DFT results

r²SCAN predicts that a neutral Pt-on-Te antisite in Pt2BiTe3 in P-3m1 (36-atom cell, from the pure elements) has a defect formation energy of 1.29 eV. PBEsol gives a neutral W vacancy in WMoGe4 in Cmmm (36-atom cell, from the pure elements) a defect formation energy of 1.61 eV.